PBE+D3(BJ) run on WMoS2Te2 (space group Pm), -0.8% uniaxial strain along [010] finished: longest W bond length in the first coordination shell = 2.938 Å, mean lateral strain ε_lat = 0.300 %